[optB88-vdW//rev-vdW-DF2] reaction Si2H6* + Cl* → SiH3SiH2* + HCl* on Si-terminated ZrSi2(021) (axes c < a < b) (remark: the same calculation in rev-vdW-DF2 missed its lab check; a pose with a barely broken bond is lower): ETS − EIS, with the reactants adsorbed separately as the initial state = 1.68 eV
[r²SCAN+rVV10//rev-vdW-DF2] conversion of adsorbed CH3N(C)CH2CCH2 and adsorbed oxygen into adsorbed CH3N(C)CH2CCH and adsorbed OH on Ni(111) (remark: not checked against measurements): reaction energy relative to isolated adsorbed species, without coadsorbate interactions = -0.72 eV
[rev-vdW-DF2] the reaction Ir(EtCp)(cod)* → Ir(EtCp)* + cod* on Al/Ir-terminated IrAl(110), cod: 1,5-cyclooctadiene (remark: this method missed its lab check; the path may rise further; only an estimate, as no saddle converged): intrinsic activation energy of the surface step, from the adsorbed reactant = 1.15 eV, TS energy vs. gas-phase reactant = 0.18 eV
[optB88-vdW//rev-vdW-DF2] cleavage of chlorine from surface-bound AlCl3, with AlCl2 and Cl both staying adsorbed, on RuAl(100) terminated by aluminum (remark: this method puts whole depositions too far uphill): reaction energy relative to isolated adsorbed species, without coadsorbate interactions = 0.47 eV
[r²SCAN+rVV10] SiH3(NMe2) adsorbed on Ir(111), with a quarter layer of O in fcc hollows (2×2), molecular adsorption, coverage 0.98 nm⁻² (remark: at best metastable, as a reacted form is lower in r2SCAN+rVV10): deformation energy of the substrate = 0.26 eV, molecular deformation energy on adsorption = 0.36 eV, interaction energy of adsorbate and substrate frozen in their adsorbed geometries = -2.05 eV, nonlocal correlation contribution to the adsorption energy (dispersion) = -0.62 eV
[LDA] wurtzite Al0.75Sc0.25N with In on 8.33% of the cation sites, stress-free, one quasi-random Al32Sc12In4N48 cell, lowest unconstrained path found for polarization reversal in 48 formula units (remark: not checked against measurements): ferroelectric switching barrier = 75.5 meV per formula unit
[optB88-vdW//r²SCAN+rVV10] bare Ru(0001), reaction Ru(tmm)(CO)3 → Ru(tmm)(CO)2* + CO* (Ru(tmm)(CO)3 = tricarbonyl(trimethylenemethane)ruthenium) at a full inhibitor layer of pentanenitrile (bound by BuCN → C5H8N* + ½ H2; 2.5 per nm²), less one molecule per cell,, 1.57 nm² cell (remark: not checked against measurements; the inhibitors move aside, over an unknown barrier): reaction energy to the adsorbed products, relative to the separated reactants = -2.72 eV
[PBEsol ΔSCF on r²SCAN geometries] β-silicon nitride, N monovacancy neighboring interstitial H, charge +2, on the N site with 3 Si at 1.73 Å, atom: N with 3 Si at 1.66 to 1.77 Å, 2.8 Å from the defect (remark: such values missed their lab check): N 1s XPS chemical shift vs. the equivalent site in the defect-free crystal = 1.65 eV, N 1s binding energy minus its site-averaged value in the defect-free lattice = 1.74 eV
[PBEsol on rescaled r²SCAN geometries] nickel monoaluminide (NiAl) [Pm-3m], freestanding (100) thin film (t = 0.72 nm), ordered array of 6.1 chlorine adatoms per nm² on the upper face of 5 atomic layers ending in aluminum on both sides (remark: this method missed its lab check on elements' work functions): electron work function W, mean of the top and bottom sides = 4.70 eV
[rev-vdW-DF2] hydroxylated bixbyite In2O3(111), with 3.4 bridging OH per nm², band of the bend of OH bonded to three In (the lower in wavenumber of 2 such; 3 modes per cell), 1.8 nm² cell (remark: not checked against measurements): IR intensity per cell with the field normal to the surface = 5.5 km/mol
[r²SCAN+rVV10] amorphous HfO2 film surface carrying 6.7 fluorine atoms per nm², reaction Hf* + pyridine(g) → Hf(py)* (py = pyridine) at a top Hf atom (originally bonded to 5 F and 1 O), 1.19 nm^2 surface supercell (remark: not checked against measurements; a state may be metastable; one patch of a glass that a learned potential made; the surface is metastable, as it has a lower form): reaction energy for uptake of the ligand = -1.36 eV
[rev-vdW-DF2] 5-layer WSe2 slab with the stacking sequence AbA BcB AbA BcB AbA, stacking written from the bottom layer up, anion sites capitalized (remark: not checked against measurements): change in average atomic-site electrostatic potential from layer 1 to layer 2 (numbered from the bottom up) = -40.7 mV, change in average atomic-site electrostatic potential from layer 2 to layer 3 (numbered from the bottom up) = 50.1 mV, change in average atomic-site electrostatic potential from layer 3 to layer 4 (numbered from the bottom up) = -50.1 mV, change in average atomic-site electrostatic potential from layer 4 to layer 5 (numbered from the bottom up) = 40.7 mV